DFT results

compound  symmetry  theory  result
ZnGa2GeN4  Pmn21  r2SCAN with independent particles and HSE06's gap  Abbe's number 25.9; polarization-dependent absorption edge shift 0.05 eV; high-frequency dielectric constant ε_∞ in the independent-particle approximation 4.89; theoretical maximum solar cell efficiency for a film 500 nm thick 1.5 %; α at λ = 589 nm 0.00 per μm
CdGeO3  C2/c  r2SCAN with independent particles and HSE06's gap  Abbe's number 32.1; polarization-dependent absorption edge shift 0.43 eV; high-frequency dielectric constant ε_∞ in the independent-particle approximation 3.43; theoretical maximum solar cell efficiency for a film 500 nm thick 0.3 %; α at λ = 589 nm 0.00 per μm
Ba3MnTa2O9  P-3m1  r2SCAN with independent particles and HSE06's gap  Abbe's number 37.7; high-frequency dielectric constant ε_∞ in the independent-particle approximation 4.14; theoretical maximum solar cell efficiency for a film 30 nm thick 0.0 %; α at λ = 589 nm 0.00 per μm
SrY2O4  Pnma  r2SCAN with independent particles and HSE06's gap  Abbe's number 44.8; polarization-dependent absorption edge shift 0.19 eV; high-frequency dielectric constant ε_∞ in the independent-particle approximation 3.63; theoretical maximum solar cell efficiency for a film 500 nm thick 0.0 %; α at λ = 589 nm 0.00 per μm
TaO(PO4)  Pnma  r2SCAN with independent particles and HSE06's gap  Abbe's number 29.2; polarization-dependent absorption edge shift 0.60 eV; high-frequency dielectric constant ε_∞ in the independent-particle approximation 3.20; theoretical maximum solar cell efficiency for a film 500 nm thick 0.0 %; α at λ = 589 nm 0.00 per μm
chalcopyrite CuAlS2  -  r2SCAN+rVV10 with independent particles and HSE06's gap  Abbe's number 17.5; polarization-dependent absorption edge shift 0.16 eV; high-frequency dielectric constant ε_∞ in the independent-particle approximation 5.66; theoretical maximum solar cell efficiency for a film 500 nm thick 1.8 %; α at λ = 589 nm 0.00 per μm
four-layer Aurivillius SrBi4Ti4O15  Cmc21  r2SCAN with independent particles and HSE06's gap  Abbe's number 23.8; polarization-dependent absorption edge shift 0.14 eV; high-frequency dielectric constant ε_∞ in the independent-particle approximation 5.32; theoretical maximum solar cell efficiency for a film 500 nm thick 0.0 %; α at λ = 589 nm 0.00 per μm
ordered Sc0.5Al0.5N  Pna21  r2SCAN with independent particles and HSE06's gap  Abbe's number 25.2; polarization-dependent absorption edge shift 0.11 eV; high-frequency dielectric constant ε_∞ in the independent-particle approximation 5.00; theoretical maximum solar cell efficiency for a film 500 nm thick 0.0 %; α at λ = 589 nm 0.00 per μm
Ba(N3)2  P21/m  r2SCAN with independent particles and HSE06's gap  Abbe's number 25.5; polarization-dependent absorption edge shift 0.22 eV; high-frequency dielectric constant ε_∞ in the independent-particle approximation 3.44; theoretical maximum solar cell efficiency for a film 500 nm thick 0.0 %; α at λ = 589 nm 0.00 per μm
MgMo2O4  Fd-3m  r2SCAN+U with independent particles and r2SCAN+U's gap  Abbe's number 21.8; high-frequency dielectric constant ε_∞ in the independent-particle approximation 4.57; α at λ = 589 nm 0.00 per μm; theoretical maximum solar cell efficiency for a film 100 nm thick 0.4 %
B6As  R-3m  r2SCAN+rVV10 with independent particles and HSE06's gap  Abbe's number 24.4; polarization-dependent absorption edge shift 0.28 eV; high-frequency dielectric constant ε_∞ in the independent-particle approximation 7.21; theoretical maximum solar cell efficiency for a film 500 nm thick 0.1 %; α at λ = 589 nm 0.00 per μm
Sr2GaTaO6  I4/m  r2SCAN with independent particles and HSE06's gap  Abbe's number 40.6; polarization-dependent absorption edge shift 0.06 eV; high-frequency dielectric constant ε_∞ in the independent-particle approximation 3.96; theoretical maximum solar cell efficiency for a film 500 nm thick 0.0 %; α at λ = 589 nm 0.00 per μm
KScW2O8  C2/m  r2SCAN with independent particles and HSE06's gap  Abbe's number 27.9; polarization-dependent absorption edge shift 0.15 eV; high-frequency dielectric constant ε_∞ in the independent-particle approximation 4.49; theoretical maximum solar cell efficiency for a film 500 nm thick 0.0 %; α at λ = 589 nm 0.00 per μm
Li2BaTe2  P-3m1  r2SCAN+rVV10 with independent particles and HSE06's gap  Abbe's number 10.5; polarization-dependent absorption edge shift 0.08 eV; high-frequency dielectric constant ε_∞ in the independent-particle approximation 5.15; α at λ = 589 nm 0.00 per μm
Cs2LiNbS4  Fddd  r2SCAN+rVV10 with independent particles and HSE06's gap  Abbe's number 13.1; polarization-dependent absorption edge shift 0.50 eV; high-frequency dielectric constant ε_∞ in the independent-particle approximation 4.15; theoretical maximum solar cell efficiency for a film 500 nm thick 1.4 %; α at λ = 589 nm 0.00 per μm
Mg3NiO4  Pm-3m  r2SCAN+U with independent particles and r2SCAN+U's gap  Abbe's number 22.9; polarization-dependent absorption edge shift 0.00 eV; high-frequency dielectric constant ε_∞ in the independent-particle approximation 3.59; α at λ = 589 nm 0.00 per μm; theoretical maximum solar cell efficiency for a film 50 nm thick 0.0 %
ordered Na0.75Li0.25GaSi2O6  P2  r2SCAN with independent particles and HSE06's gap  Abbe's number 74.9; polarization-dependent absorption edge shift 0.53 eV; high-frequency dielectric constant ε_∞ in the independent-particle approximation 2.75; theoretical maximum solar cell efficiency for a film 500 nm thick 0.0 %; α at λ = 589 nm 0.00 per μm
double perovskite NiMnIn2O6  -  r2SCAN+rVV10 with independent particles and HSE06's gap  Abbe's number 10.9; polarization-dependent absorption edge shift 0.02 eV; high-frequency dielectric constant ε_∞ in the independent-particle approximation 5.74; α at λ = 589 nm 0.00 per μm
La3Lu2Ga3O12 garnet  -  r2SCAN with independent particles and HSE06's gap  Abbe's number 45.7
LiMgAlMo3O12  R-3  r2SCAN with independent particles and HSE06's gap  Abbe's number 31.5; polarization-dependent absorption edge shift 0.03 eV; high-frequency dielectric constant ε_∞ in the independent-particle approximation 3.41; theoretical maximum solar cell efficiency for a film 500 nm thick 0.0 %; α at λ = 589 nm 0.00 per μm
α-Zn2SiO4  -  r2SCAN with independent particles and HSE06's gap  Abbe's number 53.0; polarization-dependent absorption edge shift 0.08 eV; high-frequency dielectric constant ε_∞ in the independent-particle approximation 2.78; theoretical maximum solar cell efficiency for a film 500 nm thick 0.0 %; α at λ = 589 nm 0.00 per μm
Mn2In2O7  Fd-3m  r2SCAN+rVV10 with independent particles and HSE06's gap  Abbe's number 13.8; polarization-dependent absorption edge shift 0.00 eV; high-frequency dielectric constant ε_∞ in the independent-particle approximation 6.00; α at λ = 589 nm 0.00 per μm
GdNbO4  C2/c  an independent-particle absorption spectrum (r2SCAN, shifted to HSE06's gap)  Abbe's number 35.5; Δn(ω→0) in the IPA 0.103; polarization-dependent absorption edge shift 0.22 eV; long-wavelength refractive index (IPA) 2.12; high-frequency dielectric constant ε_∞ in the independent-particle approximation 4.49; theoretical maximum solar cell efficiency for a film 50 nm thick 0.0 %
La7Nb3W4O30  P-1  r2SCAN with independent particles and HSE06's gap  Abbe's number 30.7; polarization-dependent absorption edge shift 0.12 eV; high-frequency dielectric constant ε_∞ in the independent-particle approximation 4.65; theoretical maximum solar cell efficiency for a film 500 nm thick 0.0 %; α at λ = 589 nm 0.00 per μm